First-principles data

Q: What does r2SCAN-L give for Ti2WNi [P4/mmm, no. 123]?
A: The average DOS within approximately ±0.2 eV of the Fermi level is 0.919 states/eV per atom and the ⟨vF⟩ is 3.321 10⁵ m/s.

Q: What does PBE0 give for Ag2MgSnCl6 [R3]?
A: The computed direct band gap is 5.136 eV, the isotropic shear modulus μ (Hill approximation) is 9.09 GPa, the E_Hill is 25.23 GPa, the elastic stiffness coefficient c11 is 54.75 GPa, the elastic stiffness coefficient c12 is 33.02 GPa and the elastic stiffness coefficient c13 is 30.68 GPa.